Task: estimate the transition-state theory on RPBE//r²SCAN+rVV10 result for the etch step (*O)3SiF + HF(g) + H2O(g) → (*O)2SiF2 + *OH + H2O(g) (HF breaking the Si-O back bond, with H2O as the proton's relay) on α-cristobalite SiO$_2$(101) with 4.9 Q3 silanols per nm² (1.63 nm² surface cell) (remark: r2SCAN+rVV10 missed its lab check on barriers; a lower path may exist; the products lie above the transition state).
Answer: log10 of the rate constant of crossing the barrier in s⁻¹ (from the adsorbed state, 25 °C) -18.7, log10 of the rate constant of crossing the barrier in s⁻¹ (from the adsorbed state, 250 °C) -5.9 and log10 of the rate constant of crossing the barrier in s⁻¹ (from the adsorbed state, 600 °C) 0.9

Q: What does transition-state theory on r²SCAN+rVV10 give for the reaction N-H* + SiPh(OMe)3 → N-SiPh(OMe)2* + MeOH (first ligand exchange) on NH$_2$/NH-terminated β-Si$_3$N$_4$(0001) (6.0 NH$_2$ nm⁻², 6.0 NH nm⁻²) (1.50 nm² surface cell) (remark: this method missed its lab check on barriers; a higher saddle may lie on the way)?
A: The log10 of the rate constant of crossing the barrier in s⁻¹ (from the adsorbed state, 100 °C) is -0.9, the log10 of the rate constant of crossing the barrier in s⁻¹ (from the adsorbed state, 200 °C) is 1.8, the log10 of the rate constant of crossing the barrier in s⁻¹ (from the adsorbed state, 300 °C) is 3.6 and the log10 of the rate constant of crossing the barrier in s⁻¹ (from the adsorbed state, 400 °C) is 4.9.

Q: What does transition-state theory on ωB97M-V//r²SCAN+rVV10 with a CCSD(T) cluster correction give for the reaction Cl* + H* → HCl(g) (recombinative desorption; both atoms leave one Si atom) with both atoms from the first of two neighbouring top atoms that aren't dimerised (SiH-Cl and SiH-H) on otherwise H-covered Si(001)-2×1 at ε∥ = −1.5% (2.29 nm² surface cell) (remark: r2SCAN+rVV10 missed its lab check on barriers)?
A: The log10 of the rate constant of crossing the barrier in s⁻¹ (400 °C) is -7.5, the log10 of the rate constant of crossing the barrier in s⁻¹ (600 °C) is -2.5, the log10 of the rate constant of crossing the barrier in s⁻¹ (800 °C) is 0.6 and the log10 of the rate constant of crossing the barrier in s⁻¹ (1000 °C) is 2.7.

Task: estimate the transition-state theory on HSE06-D3(BJ)//r²SCAN+rVV10 result for the reaction SiH2* → SiH* + H* (decomposition of an adsorbed fragment; the group's H moves to a surface Si atom that is two bonds from its site) bridging the two atoms of one dimer (Si and Si) on otherwise clean Si(001)-2×1, with one Ge atom in the nearest like top site that isn't bonded to the site (2.36 nm² cell) (remark: r2SCAN+rVV10 missed its lab check on barriers; the path was followed in a higher electronic state).
Answer: log10 of the rate constant of crossing the barrier in s⁻¹ (400 °C) 4.5, log10 of the rate constant of crossing the barrier in s⁻¹ (600 °C) 6.5, log10 of the rate constant of crossing the barrier in s⁻¹ (800 °C) 7.7 and log10 of the rate constant of crossing the barrier in s⁻¹ (1000 °C) 8.5